## BO* dissociation to B* and O* on the Mo(110) surface
rev-vdW-DF2 results
remark: not checked against measurements
ΔE_rxn (species adsorbed separately): -0.23 eV

## gas-phase dissociative ionization e⁻ + Sb(OEt)2 → Sb(OEt)⁺ + OEt + 2 e⁻
PBE0-D3(BJ)//ωB97X-D3(BJ) results
remark: not checked against measurements; a structure keeps a stray imaginary mode
Eth (thermochemical, 0 K): 10.27 eV

## the reaction Ti(CH3)Cl3* + AlI2* → Ti(CH3)Cl2* + AlClI2* on Al-terminated γ-TiAl(110)
harmonic transition-state theory on rev-vdW-DF2 results
remark: this method missed its lab check on barriers
log10 of the forward rate constant in s⁻¹ at 200 °C, per site at unit coverages: 8.4
log10 of the forward rate constant in s⁻¹ at 300 °C, per site at unit coverages: 9.2
log10 of the forward rate constant in s⁻¹ at 400 °C, per site at unit coverages: 9.8
base-10 logarithm of the per-site reverse rate constant in s⁻¹ at 300 °C and unit coverages: 12.0

## cubic Cu [Fm-3m], isolated [100] nanowire with a diameter of 0.61 nm, made, 9 atoms/cell
r²SCAN results
fractional coordination loss 1 − ⟨Z⟩/Z_bulk of the ideal cut (neighbors within 3.03 Å): 41 %
fraction of undercoordinated atoms in the ideal bulk-cut structure: 89 %

## gaseous SiCl2Br2, name: dibromodichlorosilane
ωB97X-D3(BJ) results
distance from central Si to ligand Cl: 2.020 angstrom
distance from central Si to ligand Br: 2.179 angstrom
Br–Si–Br interatomic angle: 110 deg
narrowest Br–Si–Cl angle: 109 deg
largest ∠Br–Si–Cl: 110 deg
Cl–Si–Cl interatomic angle: 109 deg

## gas-phase proton-transfer reaction SiF4 + HCl → SiClF3 + HF
ωB97M-V//ωB97X-D3(BJ) results
Eckart transmission coefficient for the highest-energy transition state at 100 °C: 1.5
Eckart transmission coefficient for the highest-energy transition state at 200 °C: 1.3
Eckart transmission coefficient for the highest-energy transition state at 300 °C: 1.2
Eckart transmission coefficient for the highest-energy transition state at 400 °C: 1.1

## reaction Cu(acac)2(g) + 7/2 [AlH(CH3)2]2(g) → CuAl(s) + Al(acac)(CH3)2(g) + AlH2(acac)(g) + 4 Al(CH3)3(g) + 5/2 H2(g), acac: acetylacetonate
ωB97M-V with measured sublimation enthalpies and rev-vdW-DF2's formation energy of the solid results
remark: this method missed its lab check
enthalpy of reaction at 298 K: -2.59 eV

## amorphous multicomponent oxide with In, Ga and Zn cations in a mole ratio of 2:3:1, O atom (neighbours Ga at 1.85 Å (which has 4 O), Ga at 1.88 Å (3 O), In at 2.12 Å (5 O); 3.18 Å from the defect) at an O vacancy (charge +1; the missing O was bonded to 2 Ga and 1 Zn; nearest metals Ga at 1.8 Å, Zn at 2.1 Å, Ga at 2.2 Å, Zn at 2.8 Å and Ga at 3.2 Å)
r²SCAN results
remark: not checked against measurements; a learned potential made the glass; it may ionize in a larger cell; this form is never the stable one in HSE06
isotropic component of the ¹⁷O hyperfine tensor: -89.0 MHz
principal ¹⁷O hyperfine coupling constant of smallest magnitude: -81.0 MHz
principal ¹⁷O hyperfine coupling constant of intermediate magnitude: -81.0 MHz
largest-magnitude principal component of the oxygen-17 hyperfine interaction: -104 MHz

## regular Si-Si bond with added H near the interface of nitrided SiO2 on Si(001), 1.2 angstroms inside the silicon from interface 1
HISS results
remark: one site in one model; the same calculation in HSE06 missed its lab check
E(+1/-1) − EV, with EV of Si: 1.09 eV

## tetragonal MoSi2 [I4/mmm], N substituting for Si at the (110) stacking fault, fault vector 1/4[1-11]
r²SCAN results
remark: not checked against measurements; a lower structure may be missing
segregation energy at the site closest to the fault plane (negative = bound): -0.004 eV
minimum segregation energy among sites near the fault, negative if attractive: -0.293 eV

## gaseous GeCl2(NH3), name: amminedichlorogermanium
ωB97X-D3(BJ) results
ZPVE: 1.126 eV
harmonic wavenumber of the lowest-frequency vibration: 84 cm⁻¹
highest normal-mode frequency (harmonic): 3620 cm⁻¹

## dissociation step *AlH(CH3) → *AlH + *CH3 on the Al-terminated (001) facet of theta-phase CuAl2
harmonic transition-state theory on rev-vdW-DF2 results
remark: this method missed its lab check on barriers
base-10 logarithm of the forward reaction rate constant in s⁻¹ at 200 °C: 7.5
base-10 logarithm of the forward reaction rate constant in s⁻¹ at 300 °C: 8.3
base-10 logarithm of the forward reaction rate constant in s⁻¹ at 400 °C: 8.8
base-10 logarithm of the per-site reverse rate constant in s⁻¹ at 300 °C and unit coverages: 9.1

## one Mo adatom on free-standing graphene with an isolated C vacancy at a biaxial tensile strain of 6%
HSE06+rVV10 on r2SCAN+rVV10 geometries results
remark: the same calculation in r2SCAN+rVV10 missed its lab check
E_ads at the most favorable site, referenced to the isolated atom, positive for binding: 8.42 eV
saddle-point energy for passing through, measured from the free-atom limit: -6.83 eV
energy of the most strongly bound site measured from the adatom state on the pristine sheet: -7.49 eV
saddle-point energy for permeation through the sheet, relative to an adatom on the pristine sheet: -5.90 eV

## In-Ga-O in the amorphous phase (In:Ga at. ratio 1:5), O atom (bonded to 3 Ga; 2.62 Å from the defect) at an O vacancy holding one H (charge +1; as H on metal; the missing O was bonded to 3 Ga; nearest metals Ga at 1.9 Å, Ga at 2.1 Å, Ga at 2.3 Å, In at 3.0 Å and Ga at 3.4 Å)
r²SCAN results
remark: not checked against measurements; a learned potential made the glass; without the cell's charged background, about 0.2 eV higher per unit of positive charge; with the core hole its sign may differ
ΔEB(O 1s, initial state) with respect to the pristine-film O average: 0.71 eV
ΔEB(O 1s, initial state) with respect to the same site in the defect-free cell: 0.45 eV

## amorphous In-Ga-Zn oxide (In:Ga:Zn = 5:1:3), 40 In atoms, defect-free, quenched sample 2
LAK on r2SCAN geometries results
remark: such values missed their lab check, which had only other elements; a learned potential made the glass
¹¹⁵In C_Q magnitude averaged over all sites: 194 MHz
mean absolute value of C_Q (e²qQ/h) for ¹¹⁵In in the 16 InO5 polyhedra: 214 MHz
mean absolute value of C_Q (e²qQ/h) for ¹¹⁵In in the 23 InO6 polyhedra: 178 MHz

## silicon (001) (clean, 2x1 reconstruction), band of the Ge-Si stretch of SiH2 bonded to C and Ge (mixed with the motion of the slab's own bonds; one mode per cell) at the reacting site after the step SiH3CH3(g) → SiH2CH3* + H* (at the two atoms of one dimer (bare Si and bare Ge)), A_cell = 2.4 nm²
rev-vdW-DF2 results
remark: the product may have lower forms
⟨d⟩ of the stretching bonds: 2.393 angstrom